DFT results

Within binary-encounter-Bethe (BEB) theory on Hartree-Fock orbitals with an ωB97M-V threshold, gaseous TaBr (name: tantalum monobromide) (remark: not checked against measurements; its ionization threshold is unsure; Hartree-Fock's electronic state may differ from DFT's; a ground state's spin is unsure) is found to have a total ionisation cross section σ_ion for 50 eV electrons of 9.52 Å², a total ionisation cross section σ_ion for 70 eV electrons of 9.43 Å², a total ionisation cross section σ_ion for 100 eV electrons of 8.74 Å², a total ionisation cross section σ_ion for 200 eV electrons of 6.53 Å², a total ionisation cross section σ_ion for 500 eV electrons of 3.68 Å² and a total ionisation cross section σ_ion for 1000 eV electrons of 2.20 Å².

Within binary-encounter-Bethe (BEB) theory on Hartree-Fock orbitals with an ωB97M-V threshold, gaseous SiMe2(OiPr) (name: isopropoxodimethylsilicon) (remark: not checked against measurements) is found to have a total ionisation cross section σ_ion for 50 eV electrons of 17.1 Å², a total ionisation cross section σ_ion for 70 eV electrons of 18.2 Å², a total ionisation cross section σ_ion for 100 eV electrons of 17.8 Å², a total ionisation cross section σ_ion for 200 eV electrons of 14.1 Å², a total ionisation cross section σ_ion for 500 eV electrons of 8.26 Å² and a total ionisation cross section σ_ion for 1000 eV electrons of 5.00 Å².

gaseous Hf(EtCp)(NMe2)2 (name: bis(dimethylamido)(ethylcyclopentadienyl)hafnium) was studied in binary-encounter-Bethe (BEB) theory on Hartree-Fock orbitals with an ωB97M-V threshold (remark: not checked against measurements; Hartree-Fock's electronic state may differ from DFT's), where its total ionisation cross section σ_ion for 50 eV electrons equals 34.5 Å², its total ionisation cross section σ_ion for 70 eV electrons equals 36.4 Å², its total ionisation cross section σ_ion for 100 eV electrons equals 35.3 Å², its total ionisation cross section σ_ion for 200 eV electrons equals 27.9 Å², its total ionisation cross section σ_ion for 500 eV electrons equals 16.3 Å² and its total ionisation cross section σ_ion for 1000 eV electrons equals 9.88 Å².

gaseous CI3 (name: triiodomethyl radical) was studied in binary-encounter-Bethe (BEB) theory on Hartree-Fock orbitals with an ωB97M-V threshold (remark: not checked against measurements), where its total ionisation cross section σ_ion for 50 eV electrons equals 17.0 Å², its total ionisation cross section σ_ion for 70 eV electrons equals 16.8 Å², its total ionisation cross section σ_ion for 100 eV electrons equals 15.4 Å², its total ionisation cross section σ_ion for 200 eV electrons equals 11.2 Å², its total ionisation cross section σ_ion for 500 eV electrons equals 6.17 Å² and its total ionisation cross section σ_ion for 1000 eV electrons equals 3.64 Å².

gaseous Ni(CO)2(thf) (name: dicarbonyl(tetrahydrofuran)nickel) was studied in binary-encounter-Bethe (BEB) theory on Hartree-Fock orbitals with an ωB97M-V threshold (remark: not checked against measurements; its ionization threshold is unsure; Hartree-Fock's electronic state may differ from DFT's), where its total ionisation cross section σ_ion for 50 eV electrons equals 16.5 Å², its total ionisation cross section σ_ion for 70 eV electrons equals 18.6 Å², its total ionisation cross section σ_ion for 100 eV electrons equals 19.2 Å², its total ionisation cross section σ_ion for 200 eV electrons equals 16.7 Å², its total ionisation cross section σ_ion for 500 eV electrons equals 10.7 Å² and its total ionisation cross section σ_ion for 1000 eV electrons equals 6.77 Å².

gaseous Ru(C6H6)(C4H6) (name: (benzene)(butadiene)ruthenium) was studied in binary-encounter-Bethe (BEB) theory on Hartree-Fock orbitals with an ωB97M-V threshold (remark: not checked against measurements; Hartree-Fock's electronic state may differ from DFT's), where its total ionisation cross section σ_ion for 50 eV electrons equals 27.0 Å², its total ionisation cross section σ_ion for 70 eV electrons equals 28.5 Å², its total ionisation cross section σ_ion for 100 eV electrons equals 27.7 Å², its total ionisation cross section σ_ion for 200 eV electrons equals 22.1 Å², its total ionisation cross section σ_ion for 500 eV electrons equals 13.0 Å² and its total ionisation cross section σ_ion for 1000 eV electrons equals 7.88 Å².

gaseous ZnEt2(PMe3) (name: diethyl(trimethylphosphine)zinc) was studied in binary-encounter-Bethe (BEB) theory on Hartree-Fock orbitals with an ωB97M-V threshold (remark: not checked against measurements), where its total ionisation cross section σ_ion for 50 eV electrons equals 25.1 Å², its total ionisation cross section σ_ion for 70 eV electrons equals 26.5 Å², its total ionisation cross section σ_ion for 100 eV electrons equals 25.7 Å², its total ionisation cross section σ_ion for 200 eV electrons equals 20.5 Å², its total ionisation cross section σ_ion for 500 eV electrons equals 12.2 Å² and its total ionisation cross section σ_ion for 1000 eV electrons equals 7.52 Å².

Within binary-encounter-Bethe (BEB) theory on Hartree-Fock orbitals with an ωB97M-V threshold, gaseous B(OiPr)2 (name: diisopropoxoboron) (remark: not checked against measurements) is found to have a total ionisation cross section σ_ion for 50 eV electrons of 18.2 Å², a total ionisation cross section σ_ion for 70 eV electrons of 19.8 Å², a total ionisation cross section σ_ion for 100 eV electrons of 19.6 Å², a total ionisation cross section σ_ion for 200 eV electrons of 15.9 Å², a total ionisation cross section σ_ion for 500 eV electrons of 9.52 Å² and a total ionisation cross section σ_ion for 1000 eV electrons of 5.81 Å².

gaseous Pt(MeCp) (name: (methylcyclopentadienyl)platinum) was studied in binary-encounter-Bethe (BEB) theory on Hartree-Fock orbitals with an ωB97M-V threshold (remark: not checked against measurements; Hartree-Fock's electronic state may differ from DFT's), where its total ionisation cross section σ_ion for 50 eV electrons equals 20.0 Å², its total ionisation cross section σ_ion for 70 eV electrons equals 20.9 Å², its total ionisation cross section σ_ion for 100 eV electrons equals 20.3 Å², its total ionisation cross section σ_ion for 200 eV electrons equals 16.2 Å², its total ionisation cross section σ_ion for 500 eV electrons equals 9.51 Å² and its total ionisation cross section σ_ion for 1000 eV electrons equals 5.78 Å².

Within binary-encounter-Bethe (BEB) theory on Hartree-Fock orbitals with an ωB97M-V threshold, gaseous VH (name: vanadium monohydride) (remark: not checked against measurements; Hartree-Fock's electronic state may differ from DFT's) is found to have a total ionisation cross section σ_ion for 50 eV electrons of 5.09 Å², a total ionisation cross section σ_ion for 70 eV electrons of 4.97 Å², a total ionisation cross section σ_ion for 100 eV electrons of 4.63 Å², a total ionisation cross section σ_ion for 200 eV electrons of 3.58 Å², a total ionisation cross section σ_ion for 500 eV electrons of 2.12 Å² and a total ionisation cross section σ_ion for 1000 eV electrons of 1.30 Å².

gaseous MoCl2(NCMe)2 (name: bis(acetonitrile)dichloromolybdenum) was studied in binary-encounter-Bethe (BEB) theory on Hartree-Fock orbitals with an ωB97M-V threshold (remark: not checked against measurements; Hartree-Fock's electronic state may differ from DFT's), where its total ionisation cross section σ_ion for 50 eV electrons equals 23.9 Å², its total ionisation cross section σ_ion for 70 eV electrons equals 25.0 Å², its total ionisation cross section σ_ion for 100 eV electrons equals 24.2 Å², its total ionisation cross section σ_ion for 200 eV electrons equals 19.0 Å², its total ionisation cross section σ_ion for 500 eV electrons equals 11.1 Å² and its total ionisation cross section σ_ion for 1000 eV electrons equals 6.72 Å².

Within binary-encounter-Bethe (BEB) theory on Hartree-Fock orbitals with an ωB97M-V threshold, gaseous Bi(NMe2)2 (name: bis(dimethylamido)bismuth) (remark: not checked against measurements) is found to have a total ionisation cross section σ_ion for 50 eV electrons of 19.5 Å², a total ionisation cross section σ_ion for 70 eV electrons of 20.4 Å², a total ionisation cross section σ_ion for 100 eV electrons of 19.6 Å², a total ionisation cross section σ_ion for 200 eV electrons of 15.3 Å², a total ionisation cross section σ_ion for 500 eV electrons of 8.87 Å² and a total ionisation cross section σ_ion for 1000 eV electrons of 5.34 Å².

gaseous ScI2 (name: scandium diiodide) was studied in binary-encounter-Bethe (BEB) theory on Hartree-Fock orbitals with an ωB97M-V threshold (remark: not checked against measurements; its ionization threshold is unsure; Hartree-Fock's electronic state may differ from DFT's; may be too high, from the shift of the highest orbital), where its total ionisation cross section σ_ion for 50 eV electrons equals 17.6 Å², its total ionisation cross section σ_ion for 70 eV electrons equals 16.8 Å², its total ionisation cross section σ_ion for 100 eV electrons equals 15.1 Å², its total ionisation cross section σ_ion for 200 eV electrons equals 10.8 Å², its total ionisation cross section σ_ion for 500 eV electrons equals 5.92 Å² and its total ionisation cross section σ_ion for 1000 eV electrons equals 3.49 Å².

Within binary-encounter-Bethe (BEB) theory on Hartree-Fock orbitals with an ωB97M-V threshold, gaseous Hf(NH2)3 (name: triamidohafnium) (remark: not checked against measurements; Hartree-Fock's electronic state may differ from DFT's) is found to have a total ionisation cross section σ_ion for 50 eV electrons of 12.3 Å², a total ionisation cross section σ_ion for 70 eV electrons of 12.8 Å², a total ionisation cross section σ_ion for 100 eV electrons of 12.4 Å², a total ionisation cross section σ_ion for 200 eV electrons of 9.86 Å², a total ionisation cross section σ_ion for 500 eV electrons of 5.81 Å² and a total ionisation cross section σ_ion for 1000 eV electrons of 3.52 Å².

gaseous FeBr (name: iron monobromide) was studied in binary-encounter-Bethe (BEB) theory on Hartree-Fock orbitals with an ωB97M-V threshold (remark: not checked against measurements; Hartree-Fock's electronic state may differ from DFT's; a ground state's spin is unsure), where its total ionisation cross section σ_ion for 50 eV electrons equals 7.94 Å², its total ionisation cross section σ_ion for 70 eV electrons equals 7.92 Å², its total ionisation cross section σ_ion for 100 eV electrons equals 7.42 Å², its total ionisation cross section σ_ion for 200 eV electrons equals 5.75 Å², its total ionisation cross section σ_ion for 500 eV electrons equals 3.42 Å² and its total ionisation cross section σ_ion for 1000 eV electrons equals 2.11 Å².

gaseous Al(iPr) (name: isopropylaluminium) was studied in binary-encounter-Bethe (BEB) theory on Hartree-Fock orbitals with an ωB97M-V threshold (remark: not checked against measurements), where its total ionisation cross section σ_ion for 50 eV electrons equals 12.1 Å², its total ionisation cross section σ_ion for 70 eV electrons equals 12.3 Å², its total ionisation cross section σ_ion for 100 eV electrons equals 11.5 Å², its total ionisation cross section σ_ion for 200 eV electrons equals 8.69 Å², its total ionisation cross section σ_ion for 500 eV electrons equals 4.91 Å² and its total ionisation cross section σ_ion for 1000 eV electrons equals 2.93 Å².

Within binary-encounter-Bethe (BEB) theory on Hartree-Fock orbitals with an ωB97M-V threshold, gaseous SnMe (name: methyltin) (remark: not checked against measurements) is found to have a total ionisation cross section σ_ion for 50 eV electrons of 8.31 Å², a total ionisation cross section σ_ion for 70 eV electrons of 8.07 Å², a total ionisation cross section σ_ion for 100 eV electrons of 7.32 Å², a total ionisation cross section σ_ion for 200 eV electrons of 5.29 Å², a total ionisation cross section σ_ion for 500 eV electrons of 2.90 Å² and a total ionisation cross section σ_ion for 1000 eV electrons of 1.71 Å².

gaseous SnMe2I (name: iododimethyltin) was studied in binary-encounter-Bethe (BEB) theory on Hartree-Fock orbitals with an ωB97M-V threshold (remark: not checked against measurements), where its total ionisation cross section σ_ion for 50 eV electrons equals 15.3 Å², its total ionisation cross section σ_ion for 70 eV electrons equals 15.3 Å², its total ionisation cross section σ_ion for 100 eV electrons equals 14.2 Å², its total ionisation cross section σ_ion for 200 eV electrons equals 10.5 Å², its total ionisation cross section σ_ion for 500 eV electrons equals 5.84 Å² and its total ionisation cross section σ_ion for 1000 eV electrons equals 3.47 Å².

Within binary-encounter-Bethe (BEB) theory on Hartree-Fock orbitals with an ωB97M-V threshold, gaseous BiMe2 (name: dimethylbismuth) (remark: not checked against measurements) is found to have a total ionisation cross section σ_ion for 50 eV electrons of 11.3 Å², a total ionisation cross section σ_ion for 70 eV electrons of 11.3 Å², a total ionisation cross section σ_ion for 100 eV electrons of 10.5 Å², a total ionisation cross section σ_ion for 200 eV electrons of 7.86 Å², a total ionisation cross section σ_ion for 500 eV electrons of 4.40 Å² and a total ionisation cross section σ_ion for 1000 eV electrons of 2.61 Å².

Within binary-encounter-Bethe (BEB) theory on Hartree-Fock orbitals with an ωB97M-V threshold, gaseous LaI2 (name: lanthanum diiodide) (remark: not checked against measurements; Hartree-Fock's electronic state may differ from DFT's) is found to have a total ionisation cross section σ_ion for 50 eV electrons of 17.5 Å², a total ionisation cross section σ_ion for 70 eV electrons of 16.9 Å², a total ionisation cross section σ_ion for 100 eV electrons of 15.3 Å², a total ionisation cross section σ_ion for 200 eV electrons of 10.9 Å², a total ionisation cross section σ_ion for 500 eV electrons of 5.95 Å² and a total ionisation cross section σ_ion for 1000 eV electrons of 3.50 Å².

gaseous GeH2(vinyl) (name: dihydrido(vinyl)germanium) was studied in binary-encounter-Bethe (BEB) theory on Hartree-Fock orbitals with an ωB97M-V threshold (remark: not checked against measurements), where its total ionisation cross section σ_ion for 50 eV electrons equals 9.03 Å², its total ionisation cross section σ_ion for 70 eV electrons equals 9.21 Å², its total ionisation cross section σ_ion for 100 eV electrons equals 8.67 Å², its total ionisation cross section σ_ion for 200 eV electrons equals 6.56 Å², its total ionisation cross section σ_ion for 500 eV electrons equals 3.71 Å² and its total ionisation cross section σ_ion for 1000 eV electrons equals 2.21 Å².

gaseous W(NtBu)(NMe2) (name: (tert-butylimido)(dimethylamido)tungsten) was studied in binary-encounter-Bethe (BEB) theory on Hartree-Fock orbitals with an ωB97M-V threshold (remark: not checked against measurements; its ionization threshold is unsure; Hartree-Fock's electronic state may differ from DFT's; a ground state's spin is unsure), where its total ionisation cross section σ_ion for 50 eV electrons equals 24.0 Å², its total ionisation cross section σ_ion for 70 eV electrons equals 25.4 Å², its total ionisation cross section σ_ion for 100 eV electrons equals 24.7 Å², its total ionisation cross section σ_ion for 200 eV electrons equals 19.7 Å², its total ionisation cross section σ_ion for 500 eV electrons equals 11.5 Å² and its total ionisation cross section σ_ion for 1000 eV electrons equals 7.00 Å².

Within binary-encounter-Bethe (BEB) theory on Hartree-Fock orbitals with an ωB97M-V threshold, gaseous TaMeCl2 (name: dichloro(methyl)tantalum) (remark: not checked against measurements; Hartree-Fock's electronic state may differ from DFT's; a ground state's spin is unsure) is found to have a total ionisation cross section σ_ion for 50 eV electrons of 13.3 Å², a total ionisation cross section σ_ion for 70 eV electrons of 13.9 Å², a total ionisation cross section σ_ion for 100 eV electrons of 13.3 Å², a total ionisation cross section σ_ion for 200 eV electrons of 10.4 Å², a total ionisation cross section σ_ion for 500 eV electrons of 5.98 Å² and a total ionisation cross section σ_ion for 1000 eV electrons of 3.60 Å².

gaseous SnH2Me (name: dihydrido(methyl)tin) was studied in binary-encounter-Bethe (BEB) theory on Hartree-Fock orbitals with an ωB97M-V threshold (remark: not checked against measurements), where its total ionisation cross section σ_ion for 50 eV electrons equals 8.13 Å², its total ionisation cross section σ_ion for 70 eV electrons equals 8.11 Å², its total ionisation cross section σ_ion for 100 eV electrons equals 7.50 Å², its total ionisation cross section σ_ion for 200 eV electrons equals 5.54 Å², its total ionisation cross section σ_ion for 500 eV electrons equals 3.07 Å² and its total ionisation cross section σ_ion for 1000 eV electrons equals 1.82 Å².